crystal  symmetry  functional  volume-normalized absorption cross section of a small nanosphere in water (400–700 nm) [μm²/μm³]  volume-normalized absorption cross section of a small nanosphere in water (700–1350 nm) [μm²/μm³]
Yb2CdPb  Fm-3m  r2SCAN meta-GGA  14  4.5
Y2B5  C2/c, #15  r2SCAN meta-GGA  18  7.1